[HSE06] w-AlN, Be_Al-v_N pair, charge +1, spin 1/2, about Cs symmetry, nucleus: Al with 4 N at 1.88 to 1.91 Å, 3.11 Å from the atom with the most spin: quadrupole coupling eQVzz/h of ²⁷Al = -2.71 MHz, field-gradient asymmetry η = 0.24, net spin on the atom (in its Voronoi cell) = 0.005 electrons, net s spin on the atom (in its PAW sphere) = 0.001 electrons, net p spin on the atom (in its PAW sphere) = -0.001 electrons